- bare Mo(110) slab, reaction MoO2Cl2 → MoO2Cl* + Cl* at a full inhibitor layer of CF3C2H4SH (bound by CF3C2H4SH → C3H4SF3* + ½ H2; 5.9 per nm²), less one molecule per cell,, at a gas pressure of 10 Pa, in a 1.54 nm² simulation cell: transition-state theory on r2SCAN+rVV10 (remark: not checked against measurements; from a constrained structure, not a true saddle; the rate leaves out the wait in a deeper state, so may be far too fast; the reference layer relaxed to a lower form; the top may be a constrained point on the way into the layer; the top of the way in, as none of the reaction's own was located; with estimated vibrations) log10(ν / s⁻¹) of the reaction out of the adsorbed state at 400 °C 12.2, decadic logarithm of the rate coefficient in s⁻¹ for reaction out of the adsorbed state at 400 °C 7.8
- Si(110) at 1 ML H coverage (one H on every top-layer Si), reaction Si-H* + RuO4 → Si-(RuO4·H)*, supercell area of 1.25 nm²: optB88-vdW//r2SCAN+rVV10 (remark: r2SCAN+rVV10 missed its lab check on barriers; a lower path may exist) energy of the transition state with respect to the separated reactants -0.28 eV
- OH-terminated amorphous SiO$_{2}$ (4.1 OH nm⁻²), reaction Co(CO)3(NO) → Co(CO)2(NO)* + CO, supercell area of 1.45 nm²: optB88-vdW//r2SCAN+rVV10 (remark: not checked against measurements; one patch of a glass that a learned potential made; the slab has a lower form) energy of the adsorbed products relative to the separated reactants 0.52 eV, reaction energy between isolated reactants and isolated products 0.66 eV, reaction energy for desorption of the gaseous product 0.14 eV
- bare NiAl(110), reaction HfCl4 → HfCl3* + Cl* at a full inhibitor layer of butanethiol (bound by BuSH → C4H9S* + ½ H2; 6.5 per nm²), less one molecule per cell,, 0.92 nm² cell: rev-vdW-DF2//r2SCAN+rVV10 (remark: not checked against measurements; the reference layer relaxed to a lower form) energy of the transition state with respect to the separated reactants 1.27 eV, activation energy from the adsorbed state 1.61 eV, shift of the transition-state energy by the inhibitor, inhibited less uninhibited surface, each at its best site 2.21 eV, energy of the adsorbed products relative to the separated reactants 0.04 eV
- Ru(0001), with a full layer of H in fcc hollows, reaction Hf(NEtMe)4 → C12H31HfN4* + H* (by C-H scission; Hf(NEtMe)4 = tetrakis(ethylmethylamido)hafnium), 1.01 nm² cell: RPBE//r2SCAN+rVV10 (remark: r2SCAN+rVV10 missed its lab check on barriers; crowded by its periodic images) activation energy from the adsorbed state 1.25 eV, energy of the transition state with respect to the separated reactants 2.15 eV
- amorphous MoO$_{3}$ with 4.1 OH/nm² (model of the native oxide on Mo), reaction O-H* + MoCl5 → O-MoCl4* + HCl at a full inhibitor layer of bis(dimethylamino)dimethylsilane (bound by SiMe2(NMe2)2 + H* → SiC4H12N* + C2H7N; 2.0 per nm²), supercell area of 1.46 nm²: HSE06-D3(BJ)//r2SCAN+rVV10 (remark: not checked against measurements; its electronic state is in doubt; one patch of a glass that a learned potential made) energy of the adsorbed products relative to the separated reactants -0.40 eV, reaction energy between isolated reactants and isolated products -0.13 eV
- chlorinated monoclinic HfO$_{2}$($\bar{1}$11) surface with 2.3 terminal and 6.9 bridging Cl atoms per nm², RuO4 adsorbed, supercell area of 1.31 nm²: ωB97M-V//r2SCAN+rVV10 (remark: not checked against measurements; includes the strain of a crowded layer) non-dissociative adsorption energy (negative if bound) -0.39 eV
- (2×1)-O/W(110) with 1/2 ML of O at 3-fold sites, HfCl4 adsorbed on a full inhibitor layer of aniline (bound by aniline → C6H6N* + ½ H2; 3.5 per nm²), supercell area of 1.70 nm²: r2SCAN+rVV10 shortest Hf–C distance between the molecule and an inhibitor (Hf in the molecule, C in the inhibitor) 2.91 Å, Δz of the precursor's Hf from the undisturbed layer's top heavy atom, positive above it 2.6 Å, net Bader charge on the adsorbed molecule -0.05 e
- unpassivated (111)-oriented CoSi$_{2}$ with a terminal Si-Co-Si trilayer, reaction [C6H6N]* + MoCl5 → Cl* + [C6H6N]MoCl4 at a full inhibitor layer of aniline (bound by aniline → C6H6N* + H*; 3.6 per nm²), less one molecule per cell,, supercell area of 1.10 nm²: r2SCAN+rVV10 (remark: not checked against measurements) reaction energy between isolated reactants and isolated products -0.38 eV
- OH-terminated amorphous Al$_{2}$O$_{3}$ (7.2 OH nm⁻²), isopropoxodimethylaluminium adsorbed on a full inhibitor layer of (dimethylamino)trimethylsilane (bound by SiMe3(NMe2) + H* → SiC3H9* + C2H7N; 2.7 per nm²), at a gas pressure of 10 Pa, in a 1.11 nm² simulation cell: transition-state theory on ωB97M-V//r2SCAN+rVV10 (remark: not checked against measurements; one patch of a glass that a learned potential made; the slab has a lower form; with estimated vibrations) log10(equilibrium coverage) of the molecularly adsorbed species at 250 °C, as a fraction of sites and with reactions neglected -3.8
- bare TiN(100) slab, reaction MoCl5 → MoCl4* + Cl* at a full inhibitor layer of 1,2-ethanedithiol (bound by ethanedithiol → C2H5S2* + ½ H2; 3.4 per nm²), at a gas pressure of 10 Pa, in a 1.78 nm² simulation cell: transition-state theory on r2SCAN+rVV10 (remark: not checked against measurements; from a constrained structure, not a true saddle; other bonds change too; the inhibitors move aside, over an unknown barrier; the rate leaves out the wait in a deeper state, so may be far too fast; the reference layer relaxed to a lower form; the top may be a constrained point on the way into the layer; with estimated vibrations) log10 of the backward rate constant (s⁻¹) at 400 °C 1.3, log10 of the probability of reaction per gas-surface collision at 400 °C 0.0
- bare Cu(111) slab, reaction [C6H6N]* + HfCp(OMe)3 → OMe* + [C6H6N]Hf(C5H5)(OMe)2 (HfCp(OMe)3 = (cyclopentadienyl)trimethoxohafnium) at a full inhibitor layer of aniline (bound by aniline → C6H6N* + ½ H2; 5.4 per nm²), at a gas pressure of 10 Pa, in a 1.48 nm² simulation cell: transition-state theory on rev-vdW-DF2//r2SCAN+rVV10 (remark: not checked against measurements; a surface atom is drawn up, over an unknown barrier; no saddle was found; the products lie above the transition state; with estimated vibrations) log10(r$_{net}$ / s⁻¹) per site at 150 °C, competing reactions neglected -17.1, log10(r$_{net}$ / s⁻¹) per site at 250 °C, competing reactions neglected -13.2, log10(r$_{net}$ / s⁻¹) per site at 350 °C, competing reactions neglected -10.5
- amorphous Si3N4 with 4.3 NH2 and 4.3 NH per nm², reaction C4H11O3Si* + H2O → Si(nBu)(OH)3 + OH* at a full inhibitor layer of butyltrihydroxysilane (bound by Si(nBu)(OH)3 + NH2* → SiC4H11O3* + NH3; 3.4 per nm²), 1.16 nm² cell: HSE06-D3(BJ)//r2SCAN+rVV10 (remark: r2SCAN+rVV10 missed its lab check on layers' densities and losses; its edge-sharing tetrahedra may be unusually reactive; one patch of a glass that a learned potential made; the slab has a lower form) activation energy from the adsorbed state 1.83 eV, energy of the transition state with respect to the separated reactants 1.36 eV, energy of the adsorbed products relative to the separated reactants 0.20 eV, reaction energy between isolated reactants and isolated products 1.43 eV, reaction energy for desorption of the gaseous product 1.23 eV
- bare NiAl(110) versus methylated amorphous SiO2 (a model of SiOCH), with 2.8 Si-CH3 and 1.4 OH per nm², initial uptake of bis(ethylcyclopentadienyl)ruthenium with no inhibitor, precursor partial pressure 10 Pa: transition-state theory on rev-vdW-DF2//r2SCAN+rVV10 (no better than guessing on published processes) (remark: this method missed its lab check on sticking probabilities; first steps on ideal surfaces, not a film's selectivity; one patch of a glass that a learned potential made; the limits are for a further step that takes 1 s or no time; the slab may have a lower form; this approach missed its lab check on selectivity; uptake on NiAl(110) may be too high; uptake on SiOCH may be too high) log₁₀ of uptake rate on NiAl(110) over SiOCH (lower limit, 150 °C) 15.3, upper limit of the base-10 logarithm of the uptake rate on NiAl(110) relative to SiOCH at 150 °C 18.3
- bare Pt(111) slab, H2O adsorbed on a full inhibitor layer of butylphosphonic acid (bound by BuPO3H2 → PC4H10O3* + ½ H2; 4.8 per nm²), supercell area of 1.67 nm²: optB88-vdW//r2SCAN+rVV10 (remark: r2SCAN+rVV10 missed its lab check on layers' densities and losses) non-dissociative adsorption energy (negative if bound) -0.37 eV
- amorphous WO$_{3}$ with 4.1 × 10¹⁴ OH/cm² (model of W native oxide), reaction O-H* + Ru(EtCp)2 → O-Ru(EtCp)* + EtCpH (Ru(EtCp)2 = bis(ethylcyclopentadienyl)ruthenium) at a full inhibitor layer of 3-hexyne (bound by hexyne + H* → C6H11*; 2.7 per nm²), less one molecule per cell,, at a gas pressure of 10 Pa, in a 1.46 nm² simulation cell: transition-state theory on rev-vdW-DF2//r2SCAN+rVV10 (remark: not checked against measurements; from a constrained structure, not a true saddle; one patch of a glass that a learned potential made; the separated products may be too high; with estimated vibrations) log10(r$_{net}$ / s⁻¹) per site at 150 °C, competing reactions neglected -17.3, log10(r$_{net}$ / s⁻¹) per site at 250 °C, competing reactions neglected -14.3, log10(r$_{net}$ / s⁻¹) per site at 350 °C, competing reactions neglected -12.3
- hydroxylated w-ZnO(0001) with 5.6 bridging OH nm⁻², reaction HfCl4 → HfCl3* + Cl* at a full inhibitor layer of butanethiol (bound by BuSH + OH* → C4H9S* + H2O; 5.5 per nm²), less one molecule per cell,, supercell area of 1.44 nm²: ωB97M-V//r2SCAN+rVV10 (remark: not checked against measurements; in the adsorbed product the ligand only bridges to the surface; other bonds change too; the polar slab has an unscreened field) energy of the adsorbed products relative to the separated reactants -1.60 eV
- disordered RuO2 layer on Ru(0001), with 3.8 OH per nm² (a model of ruthenium's native oxide), tetrakis(dimethylamido)hafnium adsorbed on a full inhibitor layer of butanethiol (bound by BuSH + OH* → C4H9S* + H2O; 3.8 per nm²), less one molecule per cell,, 1.57 nm² cell: optB88-vdW//r2SCAN+rVV10 (remark: not checked against measurements; includes a rearrangement of the surface; its electronic state is in doubt; one patch of a glass that a learned potential made; the reference layer relaxed to a lower form) non-dissociative adsorption energy (negative if bound) -1.44 eV
- pristine cubic TaN(100), distorted, reaction HfCp2Cl2 → Hf(C5H5)2Cl* + Cl* (HfCp2Cl2 = dichlorobis(cyclopentadienyl)hafnium), supercell area of 1.54 nm²: r2SCAN+rVV10 (remark: a structure isn't fully relaxed; the ideal slab's distortion is peculiar to this cell) Bader charge of the reacting Ta atom at the transition state 1.90 e, Bader charge of the reacting Hf atom at the transition state 2.19 e, Bader charge of the reacting Cl atom at the transition state -0.74 e
- OH-covered Cu$_{2}$O(100) (5.6 bridging OH per nm²), a model for native Cu oxide, reaction O-H* + MoO2(acac)2 → O-MoO2(acac)* + Hacac (MoO2(acac)2 = bis(acetylacetonato)dioxomolybdenum), supercell area of 1.43 nm²: r2SCAN+rVV10 (remark: this method missed its lab check on barriers; a lower path may exist; crowded by its periodic images; the saddle covers only part of the step) activation energy from the adsorbed state 0.72 eV, energy of the transition state with respect to the separated reactants -0.97 eV
- Si$_{0.5}$Ge$_{0.5}$(100) whose mixed Si-Ge dimers bear OH on Si and H on Ge, on alternating sides of the row, reaction O-[C3H9Si]* + Hf(NMe2)4 → O-Hf(NMe2)3* + [C3H9Si]NMe2 (Hf(NMe2)4 = tetrakis(dimethylamido)hafnium) at a full inhibitor layer of (dimethylamino)trimethylsilane (bound by SiMe3(NMe2) + H* → SiC3H9* + C2H7N; 3.3 per nm²), supercell area of 1.22 nm²: rev-vdW-DF2//r2SCAN+rVV10 (remark: not checked against measurements; from a constrained structure, not a true saddle; one random arrangement of the alloy) energy of the transition state with respect to the separated reactants 2.81 eV, activation energy from the adsorbed state 3.32 eV
- hydroxylated hexagonal La$_{2}$O$_{3}$(0001) slab with a surface OH concentration of 10.0 nm⁻², reaction O-H* + MoCl5 → O-MoCl4* + HCl, supercell area of 1.20 nm²: optB88-vdW//r2SCAN+rVV10 (remark: not checked against measurements; the slab has a lower form; the surface has many forms, and lower ones may exist) energy of the adsorbed products relative to the separated reactants -2.79 eV, reaction energy between isolated reactants and isolated products -2.64 eV, reaction energy for desorption of the gaseous product 0.14 eV